Crystal; Space group; System; Method; Remark; Result
ZrAuGa; Pnma; -; SevenNet-0 (machine-learned potential); doubtful: it relaxed to a cell whose proportions differ from the given one's by over 8%; volume 18.6 Å³/atom
Zr3NbPd2; -; (110) film, about 10 Å thick ({110} on the underlying cubic axes); PBEsol; -; density of states within about 0.2 eV of the Fermi level 1.359 states/eV per atom
anti-ReO3-type sodium nitride; -; -; r2SCAN; -; density of states within about 0.4 eV of the Fermi level 0.646 states/eV per atom
Sc4AsS3; Cmmm; -; PET-OMAD-S (machine-learned potential); -; volume 17.7 Å³/atom
Hf3CoGe2; Pnma; -; HSE06; -; density of states within about 0.4 eV of the Fermi level 0.422 states/eV per atom
Cs2MnCl6; Fm-3m; neutral missing chlorine atom, 36-atom cell; r2SCAN; -; "mean outward shift of the defect site's first shell of neighbours 0.185 Å; largest shift of a host atom 0.278 Å"
Ce2GeCl2; P-3m1; -; r2SCAN+D3(BJ); doubtful: the cell isn't fully relaxed; "density of states within about 0.4 eV of the Fermi level 1.599 states/eV per atom; spin polarisation near the Fermi level 94.38 %; largest spin moment on one atom 0.938 μB"
Co3NiS8; C2/m; -; HSE06; doubtful: it includes the strain energy of another functional's geometry; energy of formation -0.26 eV/atom